DFT results

When the (110) surface of cubic NiRuSc2 (space group Fm-3m) (6.7 Å thick film) is calculated with PET-OMat-S (machine-learned potential), the specific surface energy is 1.59 J/m^2.

When the (110) surface of cubic Rh2ZrSc (space group Fm-3m) (4.6 Å thick film) is calculated with PET-OMat-S (machine-learned potential), the specific surface energy is 1.35 J/m^2.